alpha-PbO2-type manganese(II) fluoride, transition: Néel / r2SCAN+U fit to orders / Curie-Weiss temperature by the fit to orders -65 K / magnon bandwidth by the fit to orders 8 meV / magnon speed by the fit to orders 2.7 km/s; vs experiment: MnF2 (phase not stated): Curie-Weiss temperature = -82 K (body-centred tetragonal magnetic ion lattice)